r²SCAN+rVV10 gives Hf3PtS3Se5 (space group P3m1) (-2% biaxial strain in the (0001) plane) (remark: doubtful: the gap is so narrow that the bands may be crossed or inverted) a calculated energy gap of 0.09 eV.

PET-MAD-S 1.6 (machine-learned potential) gives B2 PdAl (+2.4% biaxial strain in the (001) plane, other dimensions held) an E(ε) − E(0) of 14.79 meV per atom and an average in-plane stress (σxx + σyy)/2 (tensile > 0) of 6.644 GPa.